{"compound": "Ba2HgSbBi", "space_group": "Cmc21", "system": "+0.75% biaxial strain in the (001) plane", "method": "PBEsol", "strain energy Es [meV atom⁻¹]": 0.649, "average in-plane stress (tensile positive) [GPa]": 0.394}
{"compound": "Pb4S7Sn3", "space_group": "Imm2", "system": "-3% uniaxial strain along [100]", "method": "PBEsol", "strain energy Es [meV atom⁻¹]": 4.400, "longitudinal stress in uniaxial tension (+) or compression (−) [GPa]": -1.810}
{"compound": "ZrSnS2Se2", "system": "sheet, -1% biaxial strain in its plane", "method": "r2SCAN", "strain energy Es [meV atom⁻¹]": 2.322, "mean normal membrane stress (tension positive) [N/m]": -0.857}
{"compound": "RhTeCl", "space_group": "C2/m", "system": "+2.4% shear strain between [001] and [010]", "method": "SevenNet-l3i5+D3(BJ) (machine-learned potential)", "strain energy Es [meV atom⁻¹]": 1.201, "tangential stress [GPa]": 0.713}
{"compound": "Br6Cs2KY", "space_group": "Fm-3m", "system": "+2.4% biaxial strain in the (001) plane", "method": "PBEsol", "strain energy Es [meV atom⁻¹]": 4.647, "average in-plane stress (tensile positive) [GPa]": 0.807}
{"compound": "AuBi2CuTe6", "space_group": "Cm", "system": "+2.4% uniaxial strain along [001]", "method": "CHGNet 0.3.0 (machine-learned potential)", "remark": "doubtful: it relaxed to a cell whose proportions differ from the given one's by over 8%", "strain energy Es [meV atom⁻¹]": 0.555, "longitudinal stress in uniaxial tension (+) or compression (−) [GPa]": 0.188}
{"compound": "RuCuAl4", "space_group": "P4/mmm", "system": "+2.25% biaxial strain in the (001) plane", "method": "MACE-MPA-0 (machine-learned potential)", "strain energy Es [meV atom⁻¹]": 5.417, "average in-plane stress (tensile positive) [GPa]": 2.403}
{"compound": "Al2Ru", "space_group": "I4/mmm", "system": "+1.5% biaxial strain in the (100) plane", "method": "r2SCAN", "strain energy Es [meV atom⁻¹]": 6.505, "average in-plane stress (tensile positive) [GPa]": 5.074}